CW [P-6m2, #187] (WC-type structure, in compression along [2-1-10], other stresses relaxed) was studied in DFT (r2SCAN) (remark: not checked against measurements; approximate; only a few wavevectors were tested), where its true stress at the onset of the first instability (soft phonon mode) equals 218.6 GPa and its compressive strain (L$_{0}$ − L)/L$_{0}$ at the first loss of stability equals 20.9 %.

GeTe [R3m] (polar rhombohedral structure, in biaxial tension in (11-20), equal strains in the plane, free along its normal) was studied in DFT (r2SCAN) (remark: not checked against measurements; approximate; only a few wavevectors were tested), where its critical true stress σ$_{c}$ (elastic instability occurs first) equals 2.91 GPa and its biaxial ε$_{eng}$ at instability onset equals 6.5 %.

CuI [F-43m, #216] (in tension along [100], other stresses relaxed) was studied in DFT (r2SCAN) (remark: not checked against measurements; approximate; only a few wavevectors were tested), where its true stress at the onset of the first instability (soft phonon mode) equals 9.25 GPa and its critical engineering tensile strain ε$_{c}$ for the first lattice instability equals 28.1 %.

Within DFT (PBEsol), CoFe [Pm-3m] (in tension along [111], other stresses relaxed) (remark: not checked against measurements; approximate; only a few wavevectors were tested) is found to have a true stress at the onset of the first instability (soft phonon mode) of 29.6 GPa and a critical engineering tensile strain ε$_{c}$ for the first lattice instability of 19.4 %.